First-principles data

Compound & Space group & System & Theory & Remark & Result \\
\hline
Y$_7$Cu$_{16}$TiO$_{32}$ & P1 & - & r2SCAN+U & - & E$_f$ -1.9 eV per atom \\
Rb2Au12Sn7 & P-6 & - & DFT (r2SCAN) & - & net spin moment 0.0 μ_B/atom \\
D024 ZrPd3 & P63/mmc & (0001) surface & DFT (r2SCAN) & on the first side of (0001), with the saddle 0.66 eV below the gas & r2SCAN activation energy for H$_2$S dissociation from the gas phase 0.00 eV \\
HfMo & Pm-3m & - & r2SCAN+rVV10 & - & net spin moment 0.0 μ_B/atom \\
SrHf$_4$N$_6$ & C2/m & - & hybrid DFT (HSE06) & - & calculated energy band gap 1.0 eV \\
ZnHf$_6$N$_3$ & P2$_1$/m & - & DFT (r2SCAN) & - & net spin moment 0.0 μ_B/atom \\
P$_2$Te$_3$ & R$\bar{3}$m & - & HSE06+D3 & - & calculated energy band gap 0.0 eV \\
Ca$_2$Sn$_3$O$_8$ & C2/m & - & DFT (r2SCAN) & - & position of the hole polaron level relative to the valence band edge 1.97 eV; self-trapped hole (STH) binding energy 0.842 eV \\
Bi$_2$TiO$_5$ & Cmc2$_1$ & - & derived from HSE06, and from the study of self-trapping (r2SCAN, with the carrier's self-interaction removed), with any spin-orbit correction & - & calculated bandgap with any SOC correction, minus the depth of the electron polaron level 2.73 eV \\
ordered Hf$_{0.2}$Zr$_{0.8}$N & R$\bar{3}$m & (01$\bar{1}$2)-oriented surface & RPBE & - & energy of carbon adsorption with the revised Perdew–Burke–Ernzerhof (RPBE) functional 3.23 eV \\
Cr$_3$MnGa$_2$ & P4mm & (110)-oriented surface & RPBE & - & energy of carbon adsorption with the revised Perdew–Burke–Ernzerhof (RPBE) functional 2.00 eV \\
ZnBeO$_2$ & I$\bar{4}$2d & - & G0W0@r2SCAN & - & calculated minimum direct gap minus fundamental gap from G0W0, excluding exciton binding 0.00 eV \\